First-principles data

w-AlN(0001) capacitor (Rh(001) electrodes, shorted, V = 0), 8 cation planes thick, fcc Rh strained to fit the film, abrupt single-domain model, at the interface that the polarization points away from by r2SCAN+rVV10 (remark: not checked against measurements) => number of contacts from film N to electrode Rh, normalized by interface area 14.4 per nm², shortest N(film)–Rh(electrode) distance 2.06 Å, average N(film)–Rh(electrode) contact distance 2.17 Å, number of contacts from film Al to electrode Rh, normalized by interface area 19.2 per nm², shortest Al(film)–Rh(electrode) distance 2.75 Å, average Al(film)–Rh(electrode) contact distance 2.92 Å